DFT results

We ran LDA on Mo$_2$S$_3$Se (#156) (+1.2% shear strain between [11-20] and [0001]) (remark: doubtful) and found that its electron effective mass m* is 0.54 m_0. When cuprite (dicopper oxide) is calculated with PBE+D3, the computed minimum direct energy gap is 0.563 eV. Experiment gives it a band gap of 2.17 eV (cuprite). We ran PBE+SOC on MgCdS$_2$ (#166) (at 12 GPa) and found that its computed minimum direct energy gap is 1.734 eV. We ran r²SCAN on RuNbO$_4$ (#65) and found that its density of states N(E) averaged over approximately E$_F$ ± 0.2 eV is 0.529 states/eV per atom, its spin polarization around the Fermi energy is -67.67 % and its maximum site-projected spin moment is 0.864 μB. We ran MACE-MPA-0 (machine-learned potential) on CsCNTe (#62) (remark: doubtful: it relaxed to a cell whose proportions differ from the given one's by over 8%; without LO-TO splitting) and found that its highest Γ-point phonon frequency is 2073 cm-1. We ran PET-OMat-S (machine-learned potential) on NdIrGe$_3$ (#107) and found that its bulk elastic modulus is 98 GPa. When PbSnSTe (#25) (+3% biaxial strain in the (001) plane, other dimensions held) is calculated with GGA-PBEsol (remark: doubtful: the gap is so narrow that the bands may be crossed or inverted), the computed minimum direct energy gap is 0.085 eV. We ran GGA-PBE on LaYSc2O6 (P-3m1) (remark: doubtful: it includes the strain energy of another functional's geometry) and found that its enthalpy of formation is -3.54 eV atom⁻¹. We ran GGA-PBE on LiFePO$_4$ (lithium ferrophosphate) (#148) (+3% biaxial strain in the (0001) plane) (remark: not the ground state) and found that its cell parameter a is 5.068 angstrom, its c-axis lattice parameter is 23.15 angstrom, its mass density is 3.053 g/cm³, its mean nearest-neighbour distance is 1.675 angstrom, its min. Li–1NN distance is 1.818 angstrom and its longest Li–X distance (X = first-shell neighbor) is 1.818 angstrom. Experiment gives unstrained LiFePO4 (triphylite, Pnma) a density of 3.45 g/cm³. We ran GGA-PBEsol on In2PSb (P3m1) (-0.5% biaxial strain in the (11-20) plane) and found that its V/N is 29.7 Å^3/atom. We ran r²SCAN on Co$_2$NiGaN (#123) and found that its density of states N(E) averaged over approximately E$_F$ ± 0.2 eV is 0.482 states/eV per atom, its spin polarization around the Fermi energy is -51.73 % and its maximum site-projected spin moment is 1.003 μB. We ran GGA-PBEsol on HfTi$_3$Se$_8$ (#215) and found that its V/N is 21.1 Å^3/atom.